{"formula": "alpha-Al2O3", "case": "Hf_Al-H_i associate, net magnetization 1 μB (q = -1), 0 μB (q = -2), metastable geometry for q = -1", "xc": "DD-r²SCAN", "total mass-weighted distortion ΔQ (-1/-2) [amu^½ Å]": 4.36, "max. atomic displacement, -1/-2 [Å]": 0.66}